DFT results

H in an interstitial position (H_i) in AlBN2 [Pna21] was studied in r2SCAN meta-GGA, where its binding energy of an extra hydrogen atom to the host lattice equals -2.83 eV, its ΔV_rel(H_i) equals 5.8 Å^3 and its net cell magnetic moment change ΔM for one added H atom equals 1 μ_B.
CoGa2Al [Cmcm] was studied in r2SCAN meta-GGA, where its cell volume per atom equals 13.9 Å^3/atom.
Ta3V4C5As3 [P3m1] was studied in r2SCAN meta-GGA, where its maximum on-site magnetic moment equals 0.46 μ_B, its μ_0M_s equals 0.00 T, its Fermi-level spin polarization magnitude equals 0.00 % and its energetic preference for ferromagnetism over the lowest-lying alternative ordering equals -6 meV per magnetic atom.
TaRhPt [Pnma] was studied in r2SCAN meta-GGA, where its net magnetic moment μ equals 0.00 μB per atom.
A (01-14) slab of La2PtAuBi2 [P-3m1] was studied in r2SCAN meta-GGA (remark: on (01−14), next to La and Pt), where its dissociation barrier of adsorbed H2 (r2SCAN) equals 0.00 eV and its r2SCAN transition-state energy for H2 dissociation equals -0.12 eV.
Ca3Zn3Te2O12 garnet was studied in HSE06 hybrid DFT, where its theoretical minimum direct energy gap equals 4.30 eV, its mass density equals 5.07 g/cm3 and its energy above the convex hull of competing phases equals -53 meV per atom.
Cs2Cd2O3 [P21/c] was studied in SCAN, where its E_form equals -1.24 eV per atom.
SrCe2O4 [Fd-3m] was studied in r2SCAN meta-GGA, where its E_form equals -3.42 eV per atom.